Simulation summary

* SrS2 (strontium sulfide) (C2/c), (010) surface plane, slab thickness = 6.7 Å: r2SCAN+rVV10 surface energy 0.92 J/m²
* BaTiV2O8 (barium titanium vanadium oxide) (C2/m), (110) surface plane, slab thickness = 4.7 Å: PBEsol surface energy 0.39 J/m²
* IrSb2 (iridium antimonide) (P21/c), (010) surface plane, slab thickness = 6.6 Å: r2SCAN surface energy 1.11 J/m²
* Ti2NiAs (titanium nickel arsenide) (P21/m), (010) surface plane, slab thickness = 5.4 Å: MACE-MPA-0 (machine-learned potential) surface energy 1.69 J/m²
* Ti4VGa3 (I4/mcm), (100) surface, 10.0 Å film: PBEsol surface energy 2.32 J/m²
* CoPTe (P21/c), (100) surface, 11.5 Å film: PBEsol surface energy 0.43 J/m²
* TiWNi2Si2 (titanium tungsten nickel silicide) (P21/m), (010) surface plane, slab thickness = 9.0 Å: PET-OMat-S (machine-learned potential) surface energy 2.52 J/m²
* Co-Cu-Al compound Co3CuAl2 (P4mm), (110) surface plane, slab thickness = 7.9 Å: HISS (remark: doubtful: it includes the strain energy of another functional's geometry) surface energy 1.19 J/m²
* Mg3Zn3S5Se(010) (Cm), slab thickness = 17.7 Å: HSE12 (remark: doubtful: it includes the strain energy of another functional's geometry) surface energy 0.55 J/m²
* monoclinic Y2O3(001), slab thickness = 22.5 Å: HISS (remark: doubtful: it includes the strain energy of another functional's geometry) surface energy 2.54 J/m² [measured: Y2O3 (monoclinic, C2/m): mean surface energy = 2.78 J/m² (surface enthalpy)]
* MgCdZn4O6 (magnesium cadmium zinc oxide) (C2/m), (100) surface plane, slab thickness = 19.5 Å: PBEsol surface energy 0.94 J/m²
* Nb-Au compound Nb8Au (I4/mmm), (101) surface plane, slab thickness = 12.7 Å: HSE06 (remark: doubtful: it includes the strain energy of another functional's geometry) surface energy 2.52 J/m²
* Sc-V-Ga compound ScV2Ga4 (I4/mmm), (101) surface plane, slab thickness = 12.0 Å: r2SCAN surface energy 1.65 J/m²
* PdPtGe (P4/nmm), (100) surface, 9.6 Å film: r2SCAN surface energy 1.35 J/m²
* W-Pt compound WPt5 (Cmmm), (100) surface plane, slab thickness = 5.8 Å: PBEsol surface energy 2.56 J/m²
* Mg3MoN4 (magnesium molybdenum nitride) (C2/m), (100) surface plane, slab thickness = 9.0 Å: HSE06 surface energy 0.63 J/m²
* Hf4CN3(10-10) (P-3m1), slab thickness = 13.6 Å: HSE06 (remark: doubtful: it includes the strain energy of another functional's geometry) surface energy 2.41 J/m²
* SrIn2I4 (C2/m), (100) surface, 6.1 Å film: HSE12 (remark: doubtful: it includes the strain energy of another functional's geometry) surface energy 0.03 J/m²
* AuCu8 (I4/mmm), (101) surface, 9.9 Å film: PBEsol surface energy 1.78 J/m²
* NbMo2Al8 (C2/m), (100) surface, 9.1 Å film: HSE12s (remark: doubtful: it includes the strain energy of another functional's geometry) surface energy 2.26 J/m²
* SrNiSi2 (strontium nickel silicide) (R3m), (11-20) surface plane, slab thickness = 3.9 Å: PBEsol surface energy 1.09 J/m²
* Ru2CuO6 (ruthenium copper oxide) (P42/mnm), (100) surface plane, slab thickness = 9.0 Å: MACE-MPA-0 (machine-learned potential) surface energy 0.70 J/m²
* Ca-Cu-Bi compound CaCuBi (Pnma), (010) surface plane, slab thickness = 4.6 Å: HSE06 (remark: doubtful: it includes the strain energy of another functional's geometry) surface energy 0.73 J/m²
* Rb2HfF6 (rubidium hafnium fluoride) (P-3m1), (11-20) surface plane, slab thickness = 12.2 Å: PET-MAD-S 1.6 (machine-learned potential) surface energy 0.37 J/m²
* VMo2 (P21/m), (010) surface, 10.9 Å film: PBEsol surface energy 3.13 J/m²
* Ta-V-Rh compound Ta3V3Rh2 (R32), (10-10) surface plane, slab thickness = 6.0 Å: PBEsol surface energy 3.06 J/m²
* Zr2IrP (P21/m), (010) surface, 5.7 Å film: PBEsol surface energy 2.07 J/m²
* Ca-Ir-Ga-Al compound CaIrGaAl (R3m), (11-20) surface plane, slab thickness = 8.5 Å: PBEsol surface energy 1.37 J/m²
* Pd-Ag compound PdAg2 (Pnma), (001) surface plane, slab thickness = 4.5 Å: EAM (force field) surface energy 1.13 J/m²
* rock-salt ScAs(001) (Fm-3m), slab thickness = 8.1 Å: r2SCAN+SOC (remark: doubtful: it includes the strain energy of another functional's geometry) surface energy 0.75 J/m²
* HfZrCN(100) (I-4m2), slab thickness = 11.5 Å: MS1 (remark: doubtful: it includes the strain energy of another functional's geometry) surface energy 1.51 J/m²
* Ir-Rh-Zn-Ga compound IrRhZnGa (F-43m), (110) surface plane, slab thickness = 6.3 Å: SevenNet-l3i5 (machine-learned potential) surface energy 1.64 J/m²